formula; symmetry; case; functional; theoretical smallest direct gap [eV]
CsCN; Pmmn; -; HSE06; 6.800
orthorhombic Ga4S4TeSe; Imm2, No. 44; -; DD-r²SCANH; 3.637
KLiPdF6; P312; on the lattice of RbLiPdF6; HSE06; 4.604
Al4GeO8; C2/m; +2% uniaxial strain along [100]; HSE06; 5.981